Simulation summary

crystal & system & theory & remark & Maxwellian EII rate coefficient at kT_e = 2 eV [m³/s] & Maxwellian EII rate coefficient at kT_e = 3 eV [m³/s] & Maxwellian EII rate coefficient at kT_e = 5 eV [m³/s] & Maxwellian EII rate coefficient at kT_e = 10 eV [m³/s] \\
\hline
gaseous Cu(acac)(C2H4) & name: (acetylacetonato)(ethylene)copper & binary-encounter-Bethe (BEB) theory on Hartree-Fock orbitals with an ωB97M-V threshold & not checked against measurements; Hartree-Fock's electronic state may differ from DFT's & 5.3e-16 & 3.6e-15 & 2.2e-14 & 1.2e-13 \\
gaseous In(MeCp)Me2 & name: dimethyl(methylcyclopentadienyl)indium & binary-encounter-Bethe (BEB) theory on Hartree-Fock orbitals with an ωB97M-V threshold & not checked against measurements & 1.2e-15 & 7.1e-15 & 3.8e-14 & 1.7e-13 \\
gaseous ZrMe2 & name: dimethylzirconium & binary-encounter-Bethe (BEB) theory on Hartree-Fock orbitals with an ωB97M-V threshold & not checked against measurements; Hartree-Fock's electronic state may differ from DFT's; a ground state's spin is unsure & 1.6e-15 & 7.1e-15 & 3e-14 & 1.1e-13 \\
gaseous PH & name: phosphorus monohydride & binary-encounter-Bethe (BEB) theory on Hartree-Fock orbitals with an ωB97M-V threshold & not checked against measurements & 2.1e-16 & 1.5e-15 & 8.7e-15 & 3.9e-14 \\
gaseous ZrCl4(PMe3) & name: tetrachloro(trimethylphosphine)zirconium & binary-encounter-Bethe (BEB) theory on Hartree-Fock orbitals with an ωB97M-V threshold & not checked against measurements; Hartree-Fock's electronic state may differ from DFT's & 4.6e-16 & 4.4e-15 & 3.2e-14 & 1.8e-13 \\
gaseous GaCl(NMe2) & name: chloro(dimethylamido)gallium & binary-encounter-Bethe (BEB) theory on Hartree-Fock orbitals with an ωB97M-V threshold & not checked against measurements & 4.1e-16 & 3e-15 & 1.9e-14 & 9.5e-14 \\
gaseous W(C2H4)(CO)4 & name: tetracarbonyl(ethylene)tungsten & binary-encounter-Bethe (BEB) theory on Hartree-Fock orbitals with an ωB97M-V threshold & not checked against measurements; Hartree-Fock's electronic state may differ from DFT's & 9.7e-16 & 5.5e-15 & 2.9e-14 & 1.4e-13 \\
gaseous SiMe(OSiH3) & name: methyl(siloxo)silicon & binary-encounter-Bethe (BEB) theory on Hartree-Fock orbitals with an ωB97M-V threshold & not checked against measurements & 4.9e-16 & 3.1e-15 & 1.8e-14 & 8.5e-14 \\
gaseous Ga(NMe2)2 & name: bis(dimethylamido)gallium & binary-encounter-Bethe (BEB) theory on Hartree-Fock orbitals with an ωB97M-V threshold & not checked against measurements & 7.6e-16 & 4.7e-15 & 2.6e-14 & 1.3e-13 \\
gaseous SiMe3Cl & name: chlorotrimethylsilane & binary-encounter-Bethe (BEB) theory on Hartree-Fock orbitals with an ωB97M-V threshold & not checked against measurements & 2.6e-16 & 2.4e-15 & 1.8e-14 & 1e-13 \\
gaseous Se(NMe2) & name: (dimethylamido)selenium & binary-encounter-Bethe (BEB) theory on Hartree-Fock orbitals with an ωB97M-V threshold & not checked against measurements & 7.2e-16 & 4.2e-15 & 2.1e-14 & 9.3e-14 \\
gaseous WSCl3 & name: trichlorosulfidotungsten & binary-encounter-Bethe (BEB) theory on Hartree-Fock orbitals with an ωB97M-V threshold & not checked against measurements; Hartree-Fock's electronic state may differ from DFT's & 3.7e-16 & 3.1e-15 & 2.1e-14 & 1.1e-13 \\
gaseous SiClBrI2 & name: bromochlorodiiodosilane & binary-encounter-Bethe (BEB) theory on Hartree-Fock orbitals with an ωB97M-V threshold & not checked against measurements & 6.4e-16 & 5.2e-15 & 3.2e-14 & 1.6e-13 \\
gaseous Ni(CO)2(OH2) & name: aquadicarbonylnickel & binary-encounter-Bethe (BEB) theory on Hartree-Fock orbitals with an ωB97M-V threshold & not checked against measurements; its ionization threshold is unsure; Hartree-Fock's electronic state may differ from DFT's & 3.3e-16 & 1.9e-15 & 1.1e-14 & 5.9e-14 \\
gaseous Ta(NtBu)(NEt2)3 & name: (tert-butylimido)tris(diethylamido)tantalum (TBTDET) & binary-encounter-Bethe (BEB) theory on Hartree-Fock orbitals with an ωB97M-V threshold & not checked against measurements; Hartree-Fock's electronic state may differ from DFT's & 1.5e-15 & 1.1e-14 & 6.8e-14 & 3.6e-13 \\
gaseous CuCl(CNMe) & name: chloro(methyl isocyanide)copper & binary-encounter-Bethe (BEB) theory on Hartree-Fock orbitals with an ωB97M-V threshold & not checked against measurements; its ionization threshold is unsure; Hartree-Fock's electronic state may differ from DFT's & 4.6e-16 & 3e-15 & 1.7e-14 & 8e-14 \\
gaseous YCl2(OiPr) & name: dichloro(isopropoxo)yttrium & binary-encounter-Bethe (BEB) theory on Hartree-Fock orbitals with an ωB97M-V threshold & not checked against measurements; Hartree-Fock's electronic state may differ from DFT's & 3.1e-16 & 3.1e-15 & 2.3e-14 & 1.3e-13 \\
gaseous InFCl2 & name: dichlorofluoroindium & binary-encounter-Bethe (BEB) theory on Hartree-Fock orbitals with an ωB97M-V threshold & not checked against measurements & 9.8e-17 & 1.2e-15 & 9.8e-15 & 5.9e-14 \\
gaseous C2F6 & name: hexafluoroethane & binary-encounter-Bethe (BEB) theory on Hartree-Fock orbitals with an ωB97M-V threshold & not checked against measurements; its ionization threshold is unsure & 7e-18 & 1.4e-16 & 2.2e-15 & 2.3e-14 \\
gaseous ZrCpMe2 & name: (cyclopentadienyl)dimethylzirconium & binary-encounter-Bethe (BEB) theory on Hartree-Fock orbitals with an ωB97M-V threshold & not checked against measurements; Hartree-Fock's electronic state may differ from DFT's & 1.5e-15 & 8.1e-15 & 4e-14 & 1.7e-13 \\
gaseous MoCl4(NEtMe) & name: tetrachloro(ethylmethylamido)molybdenum & binary-encounter-Bethe (BEB) theory on Hartree-Fock orbitals with an ωB97M-V threshold & not checked against measurements; its ionization threshold is unsure; Hartree-Fock's electronic state may differ from DFT's & 5.2e-16 & 4.6e-15 & 3.2e-14 & 1.7e-13 \\
gaseous Me2SO & name: dimethyl sulfoxide & binary-encounter-Bethe (BEB) theory on Hartree-Fock orbitals with an ωB97M-V threshold & not checked against measurements & 2.4e-16 & 1.8e-15 & 1.2e-14 & 6.3e-14 \\
gaseous SnMe2Cl2 & name: dichlorodimethyltin & binary-encounter-Bethe (BEB) theory on Hartree-Fock orbitals with an ωB97M-V threshold & not checked against measurements & 2.6e-16 & 2.5e-15 & 1.9e-14 & 1.1e-13 \\
gaseous SiF2(NH2) & name: amidodifluorosilicon & binary-encounter-Bethe (BEB) theory on Hartree-Fock orbitals with an ωB97M-V threshold & not checked against measurements & 1.5e-16 & 1.1e-15 & 6.5e-15 & 3.7e-14 \\
gaseous W(CO)3(N2) & name: tricarbonyl(dinitrogen)tungsten & binary-encounter-Bethe (BEB) theory on Hartree-Fock orbitals with an ωB97M-V threshold & not checked against measurements; its ionization threshold is unsure; Hartree-Fock's electronic state may differ from DFT's & 1.1e-15 & 5.7e-15 & 2.7e-14 & 1.2e-13 \\
gaseous Ga(EtCp)Me & name: (ethylcyclopentadienyl)(methyl)gallium & binary-encounter-Bethe (BEB) theory on Hartree-Fock orbitals with an ωB97M-V threshold & not checked against measurements & 1.3e-15 & 7.2e-15 & 3.7e-14 & 1.7e-13 \\
gaseous GaH(PH3) & name: hydrido(phosphine)gallium & binary-encounter-Bethe (BEB) theory on Hartree-Fock orbitals with an ωB97M-V threshold & not checked against measurements & 8.5e-16 & 4.6e-15 & 2.1e-14 & 8.4e-14 \\
gaseous Sb(OEt)3 & name: triethoxoantimony & binary-encounter-Bethe (BEB) theory on Hartree-Fock orbitals with an ωB97M-V threshold & not checked against measurements & 3.5e-16 & 3.3e-15 & 2.4e-14 & 1.4e-13 \\
gaseous CH3Cl & name: chloromethane & binary-encounter-Bethe (BEB) theory on Hartree-Fock orbitals with an ωB97M-V threshold & not checked against measurements & 1.2e-16 & 1.1e-15 & 8e-15 & 4.3e-14 \\
gaseous 1,3-C4F6 & name: hexafluoro-1,3-butadiene & binary-encounter-Bethe (BEB) theory on Hartree-Fock orbitals with an ωB97M-V threshold & not checked against measurements; its ionization threshold is unsure & 1.1e-16 & 9.3e-16 & 6.8e-15 & 4.6e-14 \\
gaseous GaMe(NiPr2) & name: (diisopropylamido)(methyl)gallium & binary-encounter-Bethe (BEB) theory on Hartree-Fock orbitals with an ωB97M-V threshold & not checked against measurements & 8.9e-16 & 5.5e-15 & 3.2e-14 & 1.6e-13 \\
gaseous MnMe & name: methylmanganese & binary-encounter-Bethe (BEB) theory on Hartree-Fock orbitals with an ωB97M-V threshold & not checked against measurements; Hartree-Fock's electronic state may differ from DFT's; a ground state's spin is unsure & 9.4e-16 & 4.3e-15 & 1.8e-14 & 6.8e-14 \\